MoPaTbO6 [P42nm] / r2SCAN / mean electron mass 11.00 m_e
KAgHF6 [P1] / r2SCAN / mean electron mass 49.00 m_e
InSr2LiB4O10 [P21/c] / r2SCAN / mean electron mass 0.58 m_e
ULaO4 [R-3m] / r2SCAN+U / mean electron mass 15.00 m_e